Simulation summary

We ran HISS on YZnPO (R-3m, no. 166) ([1-100], [11-20] shear strain component = +4.5%) (remark: without LO-TO splitting) and found that its highest-frequency Γ mode without LO–TO splitting is 490 1/cm.
When B2PSb (R3m, no. 160) (+2% strain along the [11-20] axis, no transverse cell relaxation) is calculated with SevenNet-l3i5+D3(BJ) (machine-learned potential) (remark: without LO-TO splitting), the highest-frequency Γ mode without LO–TO splitting is 706 1/cm.
We ran PET-OMat-S (machine-learned potential) on V2MoCr (F-43m, no. 216) (ε_biax = -1.5% in the (001) plane) (remark: without LO-TO splitting) and found that its highest-frequency Γ mode without LO–TO splitting is 313 1/cm.
We ran DFT-PBEsol on NbIrTiAl (F-43m) (on the lattice of NbIrCuAl) (remark: without LO-TO splitting) and found that its highest-frequency Γ mode without LO–TO splitting is 343 1/cm.
We ran MACE-MPA-0 (machine-learned potential) on Hf5Ni (P4/mmm) (remark: without LO-TO splitting) and found that its highest-frequency Γ mode without LO–TO splitting is 129 1/cm.
When CaZnBi (I4/mmm) is calculated with PET-OMAD-S (machine-learned potential) (remark: without LO-TO splitting), the highest-frequency Γ mode without LO–TO splitting is 183 1/cm.
We ran DFT-PBEsol on PtAu (Pm-3m, no. 221) (remark: without LO-TO splitting) and found that its highest-frequency Γ mode without LO–TO splitting is 160 1/cm.
When HfTi2Te6 (P-31m, no. 162) is calculated with r2SCAN+D3(BJ) (remark: without LO-TO splitting), the highest-frequency Γ mode without LO–TO splitting is 251 1/cm.
We ran N12 on trirutile-type MgBi2O6 (+3% strain along the [001] axis, no transverse cell relaxation) (remark: without LO-TO splitting) and found that its highest-frequency Γ mode without LO–TO splitting is 605 1/cm.
When AgBa2Br5 (C2/c, no. 15) (at the lattice parameters of AgPb2Br5) is calculated with DFT-r2SCAN (remark: without LO-TO splitting), the highest-frequency Γ mode without LO–TO splitting is 160 1/cm.
When Ti4GaSiN2 (P-6m2) is calculated with PET-OMat-S (machine-learned potential) (remark: without LO-TO splitting), the highest-frequency Γ mode without LO–TO splitting is 585 1/cm.
We ran PET-OMat-S (machine-learned potential) on BaMgTe2 (Cmcm, no. 63) (remark: without LO-TO splitting) and found that its highest-frequency Γ mode without LO–TO splitting is 271 1/cm.
When Hf2Sn2O (P-3m1, no. 164) is calculated with DFT-PBEsol (remark: without LO-TO splitting), the highest-frequency Γ mode without LO–TO splitting is 370 1/cm.
When TaTi2Al4 (I4/mmm, no. 139) is calculated with DFT-PBEsol (remark: without LO-TO splitting), the highest-frequency Γ mode without LO–TO splitting is 446 1/cm.
When CuMnAs (P4/nmm, no. 129) (ε_biax = -2% in the (001) plane) is calculated with DFT-r2SCAN (remark: not the ground state; doubtful: it relaxed to a cell whose proportions differ from the given one's by over 8%; without LO-TO splitting), the highest-frequency Γ mode without LO–TO splitting is 211 1/cm.
When Mg2Sb2S4BrCl (Cm, no. 8) is calculated with DFT-r2SCAN (remark: without LO-TO splitting), the highest-frequency Γ mode without LO–TO splitting is 342 1/cm.